crystal; space group; system; theory; remark; result
amorphous Ga-Zn oxide (Ga:Zn = 1:5); -; "Zn atom (neighbours O at 1.87 and 1.99 Å; nearest metal Zn at 2.98 Å; 3.3 Å from the defect) with the most spin in its sphere at an O vacancy holding one H (charge 0; as H on metal; the missing O was bonded to 2 Ga and 1 Zn; nearest metals Ga at 1.7 Å, Zn at 2.0 Å, Ga at 2.9 Å, Zn at 3.0 Å and Zn at 3.3 Å)"; LAK on r²SCAN geometries; "not checked against measurements; a learned potential made the glass; it may ionize in a larger cell; the isotropic part lacks core polarization; this form is never the stable one in HSE06"; "Fermi contact term a_iso for ⁶⁷Zn 656 MHz; ⁶⁷Zn HFC tensor principal value of least magnitude 647 MHz; intermediate-magnitude ⁶⁷Zn A-tensor principal component 647 MHz; principal ⁶⁷Zn hyperfine coupling constant of largest magnitude 674 MHz"
gaseous WFCl4; -; name: tetrachlorofluorotungsten; binary-encounter-Bethe (BEB) theory on G0W0 levels//ωB97X-D3(BJ); not checked against measurements; "total electron ionization (EI) cross-section maximum 19.1 Å²; electron energy at the peak of the ionisation cross section 73 eV"
bare TiN(100); -; "C atom (in C2H5; bonded to 3 H and C) of the adsorbed product of the step ZnEt2 → ZnEt* + Et*, coverage 0.86 per nm²"; RPBE ΔSCF on r²SCAN+rVV10 geometries; "not checked against measurements; the product may have lower forms"; ΔBE (C 1s, adsorbate-free surface WF added) vs. C bonded to 3 H and C in DEZn gas -2.77 eV
alpha-gallium(III) nitride; -; hydrogen–tin complex (H_i–Sn_Ga), charge +1, spin 1/2, about Cs symmetry, nucleus: Ga with 4 N at 1.93 to 1.96 Å, 3.23 Å from the atom with the most spin, mean of 2 alike; r²SCAN on HSE06 geometries; this charge is never the stable one; "⁶⁹Ga nuclear quadrupole coupling eQV_zz/h -7.37 MHz; spin density integrated over the atom's Voronoi cell 0.000 electrons"
interstitial La in amorphous Na2Si2O5; -; defect charge +3, E_F at mid-gap, mean over cells (lowest-energy site in each); r²SCAN; "not checked against measurements; a learned potential made the glass"; "heat of solution relative to bulk La -4.40 eV; solution energy relative to a free La atom -8.33 eV"
amorphous gallium zinc oxide with an atomic Ga:Zn ratio of 2:1; -; "O atom (bonded to 2 Ga and 1 Zn; 2.60 Å from the defect) at an O vacancy holding two H (charge 0; as two H on metals; the missing O was bonded to 2 Ga and 1 Zn; nearest metals Ga at 1.7 Å, Zn at 1.8 Å, Ga at 2.1 Å, Ga at 3.0 Å and Ga at 3.3 Å)"; HSE06 on r²SCAN geometries; "such values missed their lab check; a learned potential made the glass"; ¹⁷O NMR quadrupolar coupling parameter C_Q 5.15 MHz
zinc-blende gallium(III) arsenide; -; substitutional manganese on the gallium site, charge 0, spin 2, about C3v symmetry, nucleus: Ga with 4 As at 2.44 to 2.46 Å, 4.01 Å from the atom with the most spin, mean of 3 alike; PBEsol on HSE06 geometries; -; spin density integrated over the atom's Voronoi cell 0.011 electrons
an isolated pair of neutral Tc and Re atoms; -; lowest electronic state found, head-on collision, by centre-of-mass energy; scalar-relativistic r²SCAN; "not checked against measurements; r2SCAN's free Tc atom has a configuration that isn't the lowest in CCSD(T); lacks spin-orbit coupling, which matters here"; "minimum interatomic separation R_min in a collision at 1 eV 1.675 Å; minimum interatomic separation R_min in a collision at 3 eV 1.627 Å; minimum interatomic separation R_min in a collision at 10 eV 1.517 Å; minimum interatomic separation R_min in a collision at 30 eV 1.364 Å; minimum interatomic separation R_min in a collision at 100 eV 1.153 Å"
Si(CH3)3(N(C(CH3)(NCH3))(CH3))* → Si(CH3)2(N(C(CH3)(NCH3))(CH3))* + CH3* on Ni(111); -; -; r²SCAN+rVV10//rev-vdW-DF2; not checked against measurements; reaction energy for separately adsorbed reactants and products -0.78 eV
amorphous In-Ga-Zn oxide (In:Ga:Zn = 1:2:1); -; "In atom (bonded to 6 O; 3.04 Å from the defect) at interstitial H (charge +1; as a hydroxyl; nearest metals Ga at 2.4 Å, Ga at 2.5 Å, In at 2.6 Å, Ga at 2.7 Å and In at 3.0 Å)"; LAK on r²SCAN geometries; "such values missed their lab check, which had only other elements; a learned potential made the glass"; ¹¹⁵In NQCC (C_Q) 409 MHz
V_O–N pair near the amorphous SiO2/β-Ga2O3(-201) heterointerface; -; 1.0 Å into β-Ga2O3 from interface 1; HSE; "one site in one model; this method missed its lab check"; isotropic HFCC (14N) of the atom with the largest spin population, charge state +2 29.6 MHz
amorphous In-Ga oxide (In:Ga = 1:2); -; "Ga atom (with a share of the trapped electrons; neighbours O at 1.90, 1.90 and 1.91 Å; nearest metal Ga at 2.39 Å; 2.25 Å from the defect) at an O vacancy holding one H (charge -1; as H on metal; the missing O was bonded to 3 Ga; nearest metals Ga at 1.9 Å, Ga at 2.2 Å, Ga at 2.5 Å, Ga at 2.5 Å and Ga at 2.9 Å)"; r²SCAN; "a learned potential made the glass; metals trap two of the electrons, and in HSE06 such forms are almost never as stable as charge +1; includes a lasting rearrangement of the glass"; change in s-orbital occupation in the atomic sphere relative to the same atom in the defect-free structure 0.13
additional C atom in a-W4N; -; in one cell, at the highest saddle of the easiest endless path, with nearby atoms W 1.93, W 1.98, W 2.18, W 2.23, W 2.36 Å away, without zero-point energy; r²SCAN; "not checked against measurements; for H in metallic glasses such barriers are mostly above the measured ones; a learned potential made the glass"; "E_P per atom, from diamond 1.84 eV; activation energy for diffusion 2.93 eV"
4H-silicon carbide; P63mc; hydrogen–magnesium complex (H_i–Mg_Si), global-minimum configuration found for each charge state; HSE; not checked against measurements; "relaxation volume ΔV_rel of the -1 charge state, Fermi energy at the valence band edge 10.1 Å³; relaxation volume ΔV_rel of the -1 charge state, Fermi energy at the conduction band edge 9.7 Å³; sensitivity of the defect formation energy to biaxial tensile strain in the (001) plane, charge state -1, electron chemical potential at the VBM -258 meV/%; strain derivative of the defect formation energy for uniaxial stress along [100] (tensile strain positive), charge state -1, E_F at the VBM, minimum over defect orientations -111 meV/%; maximum strain derivative of the defect formation energy over orientations, uniaxial tension along [100], charge state -1, Fermi level at the VBM -97 meV/%"
zinc-blende boron nitride; -; substitutional copper on the boron site, q = -1, 1 unpaired spin; HSE; "rough, as its electronic state depends on the k-points; the force constants are rough"; "on-site IFC of Cu (softest axis) 18.9 eV/Å²; on-site force constant of Cu along the intermediate principal axis 31.4 eV/Å²; on-site spring constant k_max of copper in the direction of greatest stiffness 32.2 eV/Å²"
Al3O3N in non-crystalline form; -; reaction Al-N + NH3 → Al-NH2 + H-N of one molecule with one Al-N bond, once reacted, for a typical 2.04 Å bond whose attacked Al has 4 O and 1 N neighbours and whose leaving N has 4 Al neighbours at 108°, 117° and 124° to the bond; r²SCAN+rVV10; "a learned potential made the glass; other bonds change too; the molecule splits at another bond first"; "interatomic distance from the attacked Al center to the leaving-group N 3.10 Å; d(Al–N) between the attacked atom and the N from the molecule 1.93 Å; N–H distance (N from the molecule, H the transferred atom) 2.25 Å; internuclear distance r from the migrating H to the leaving-group N 1.02 Å"